First-principles data

compound  symmetry  method  result  measured
orthorhombic Zn2SiO4  Fddd  r²SCAN  electronic dielectric constant 3.49; lowest optical phonon frequency at Γ -113 1/cm; highest Γ-point phonon frequency including LO–TO splitting 1011 1/cm  -
monoclinic LiTiOF3  Pc  r²SCANh  electronic dielectric constant 2.98; lowest optical phonon frequency at Γ 135 1/cm; highest Γ-point phonon frequency including LO–TO splitting 965 1/cm  -
rhombohedral Rb2Ba2FeNb3O12  R3m  PBEsol+U  electronic dielectric constant 6.23; lowest optical phonon frequency at Γ 72 1/cm; highest Γ-point phonon frequency including LO–TO splitting 818 1/cm; average frequency of the IR-active modes 84 1/cm  -
monoclinic Cs2Al2GeTeO9  P2_1/m  HSE  electronic dielectric constant 2.87; lowest optical phonon frequency at Γ 55 1/cm; highest Γ-point phonon frequency including LO–TO splitting 961 1/cm  -
triclinic LiGaTiGeO6  P1  r²SCAN  electronic dielectric constant 4.06; lowest optical phonon frequency at Γ 158 1/cm; highest Γ-point phonon frequency including LO–TO splitting 833 1/cm; lowest polar phonon frequency 158 1/cm; static birefringence Δn(0) 1.03  -
β-Al2TiO5  -  HSE  electronic dielectric constant 3.63; lowest optical phonon frequency at Γ 162 1/cm; highest Γ-point phonon frequency including LO–TO splitting 975 1/cm; static birefringence Δn(0) 1.98; lowest polar phonon frequency 162 1/cm  -
orthorhombic Sr18PdTi6Ge2O36  Fmmm  r²SCAN  electronic dielectric constant 4.56; lowest optical phonon frequency at Γ 58 1/cm; highest Γ-point phonon frequency including LO–TO splitting 815 1/cm; static birefringence Δn(0) 3.75; lowest polar phonon frequency 58 1/cm  -
MnTa2O6  P42/mnm  PBEsol+U  electronic dielectric constant 5.71; lowest optical phonon frequency at Γ 41 1/cm; highest Γ-point phonon frequency including LO–TO splitting 869 1/cm; static birefringence Δn(0) 0.43; lowest polar phonon frequency 105 1/cm  -
rhombohedral perovskite KNbO3  -  r²SCAN  electronic dielectric constant 4.87; lowest optical phonon frequency at Γ 185 1/cm; highest Γ-point phonon frequency including LO–TO splitting 819 1/cm; average frequency of the IR-active modes 247 1/cm  KNbO3 (Amm2): electronic permittivity = 4.69
triclinic Sr2Br3F13  P-1  PBE0  electronic dielectric constant 2.06; lowest optical phonon frequency at Γ 32 1/cm; highest Γ-point phonon frequency including LO–TO splitting 657 1/cm  -
triclinic WMoO6  P-1  r²SCAN+U  electronic dielectric constant 5.38; lowest optical phonon frequency at Γ 41 1/cm; highest Γ-point phonon frequency including LO–TO splitting 1051 1/cm  -
orthorhombic LaSiN2F  C222_1  r²SCANh  electronic dielectric constant 4.28; lowest optical phonon frequency at Γ 84 1/cm; highest Γ-point phonon frequency including LO–TO splitting 960 1/cm  -
orthorhombic Hf2TiO6  Pca2_1  r²SCANh  electronic dielectric constant 4.87; lowest optical phonon frequency at Γ 60 1/cm; highest Γ-point phonon frequency including LO–TO splitting 858 1/cm  -
trigonal BaTa2O6  P-31m  r²SCANh  electronic dielectric constant 3.56; lowest optical phonon frequency at Γ 26 1/cm; highest Γ-point phonon frequency including LO–TO splitting 787 1/cm  -
orthorhombic Zn2TeS  Pna2_1  r²SCANh  electronic dielectric constant 6.33; lowest optical phonon frequency at Γ 54 1/cm; highest Γ-point phonon frequency including LO–TO splitting 326 1/cm  -
monoclinic TaSbO4  C2/c  r²SCANh  electronic dielectric constant 5.19; lowest optical phonon frequency at Γ -91 1/cm; highest Γ-point phonon frequency including LO–TO splitting 797 1/cm  -
monoclinic NaTiOF3  P2_1/c  r²SCANh  electronic dielectric constant 2.77; lowest optical phonon frequency at Γ 18 1/cm; highest Γ-point phonon frequency including LO–TO splitting 1006 1/cm  -
MgCl2  Fd-3m  PBE0  electronic dielectric constant 2.65; lowest optical phonon frequency at Γ 94 1/cm; highest Γ-point phonon frequency including LO–TO splitting 383 1/cm  -
trigonal CsLu4Ga3Hf2O15  P3  r²SCANh  electronic dielectric constant 3.23; lowest optical phonon frequency at Γ 28 1/cm; highest Γ-point phonon frequency including LO–TO splitting 721 1/cm  -
monoclinic Rb3HgO(PO4)  Cm  r²SCAN  electronic dielectric constant 2.32; lowest optical phonon frequency at Γ 30 1/cm; highest Γ-point phonon frequency including LO–TO splitting 1101 1/cm  -
tetragonal NaAlTe2  I4/mcm  r²SCAN  electronic dielectric constant 6.62  -
orthorhombic BiAsO3  Pna2_1  r²SCAN  electronic dielectric constant 4.88  -
tetragonal RbInTe2  I4/mcm  r²SCAN  electronic dielectric constant 6.43  -
hexagonal Si8H3Br3  P6_3  r²SCAN  electronic dielectric constant 5.62; lowest optical phonon frequency at Γ 41 1/cm; highest Γ-point phonon frequency including LO–TO splitting 2244 1/cm; 1/ε∞ − 1/ε_0 0.0265  -
rhombohedral Bi2SiTe4  R-3m  r²SCAN  electronic dielectric constant 33.43  -
cubic KBaInMoO6  F-43m  r²SCAN  electronic dielectric constant 4.75; lowest optical phonon frequency at Γ 109 1/cm; highest Γ-point phonon frequency including LO–TO splitting 831 1/cm  -
Hf3GeO8  I-42m  r²SCAN  electronic dielectric constant 4.52; lowest optical phonon frequency at Γ 89 1/cm; highest Γ-point phonon frequency including LO–TO splitting 795 1/cm; average frequency of the IR-active modes 168 1/cm  -
tetragonal CaSnTe2  P4/mmm  r²SCAN  electronic dielectric constant 22.42  -
Ba2Zn5O7  Pmn21  r²SCAN  electronic dielectric constant 4.20; lowest optical phonon frequency at Γ 18 1/cm; highest Γ-point phonon frequency including LO–TO splitting 663 1/cm; average frequency of the IR-active modes 192 1/cm  -
LiMgScWN4  Pc  r²SCAN  electronic dielectric constant 5.81; lowest optical phonon frequency at Γ 108 1/cm; highest Γ-point phonon frequency including LO–TO splitting 892 1/cm; average frequency of the IR-active modes 399 1/cm  -
rhombohedral LiGaTi2O6  R3  r²SCAN  electronic dielectric constant 5.14; lowest optical phonon frequency at Γ 196 1/cm; highest Γ-point phonon frequency including LO–TO splitting 830 1/cm; lowest polar phonon frequency 196 1/cm; static birefringence Δn(0) 0.9  -
rhombohedral TlLaO2  R-3m  r²SCANh  electronic dielectric constant 5.59; lowest optical phonon frequency at Γ -48 1/cm; highest Γ-point phonon frequency including LO–TO splitting 439 1/cm  -